{"compound": "NiIrSrBaO6", "space_group": "F-43m", "method": "DFT-LDA", "remark": "doubtful: the cell isn't fully relaxed", "atomic volume [Å³/atom]": 11.9}